First-principles data

formula; symmetry; case; theory; remark; average DOS within approximately ±0.2 eV of the Fermi level [states/eV per atom]
ScAg2Ga2; I4/mmm; on the lattice of YAg2Ga2; mBEEF; doubtful: a control may not isolate what it is meant to, or may not be quite as described; 0.528
AgCu3Al4; Cmmm; -; DFT (LDA); -; 0.269